First-principles data

CsZnI3(1 1 0) slab [C2/m], 8.2 Å thin film by WC -> valence band maximum below the vacuum level 5.98 eV
Ag3PTe4(1 0 0) slab [Pmn2_1], 8.7 Å thin film by DFT (PBEsol) -> valence band maximum below the vacuum level 4.64 eV
CdHgTe2 [P2_1/c], 2D form, 2L by HSE06+D3(BJ) -> valence band maximum below the vacuum level 5.72 eV
Hf2ZrS4Se2, 2D form by DFT (r2SCAN) -> valence band maximum below the vacuum level 6.45 eV
ZrSnTe4(1 1 0) slab [Imma], 11.2 Å thin film by DFT (r2SCAN) -> valence band maximum below the vacuum level 5.53 eV
Hg3ZnTe4(11-20) slab [R3m], 9.1 Å thin film by N12 -> valence band maximum below the vacuum level 4.80 eV
K2NaNbSe4(1 0 0) slab [I-42m], 12.0 Å thin film by DFT (LDA) -> valence band maximum below the vacuum level 5.78 eV
Cs2CrF6(1 1 0) slab [Fm-3m], 9.4 Å thin film by r²SCAN+rVV10 -> valence band maximum below the vacuum level 6.59 eV